First-principles data

When an In atom (neighbours O at 2.16, 2.19, 2.21, 2.21, 2.23 and 2.32 Å; nearest metal Zn at 3.04 Å) in amorphous InGaZnO4 with a low mass density of 5.53 g cm⁻³ (sample 2, generated by quenching, no defect introduced) is calculated with r2SCAN ΔSCF (remark: not checked against measurements; a learned potential made the glass), the core-level In 3d binding-energy shift (relative to its element's mean in the defect-free film) is 0.18 eV.